formula & symmetry & method & result \\
\hline
hexagonal V$_{2}$IrC & P6$_{3}$/mmc, No. 194 & the bands' velocities (r2SCAN, with PBEsol's spin-orbit correction) & plasma energy in r2SCAN 4.50 eV \\
ilmenite NaNbO$_{3}$(0001) surface & - & r2SCAN+rVV10 & ionization potential 5.58 eV \\
rhombohedral Pb$_{4}$SnTe$_{5}$ & R$\bar{3}$m, No. 166 & r2SCANh & volume 34.2 Å³ per atom \\
trigonal ScTiO & P$\bar{3}$m1, No. 164 & r2SCAN & energy of formation -2.01 eV per atom \\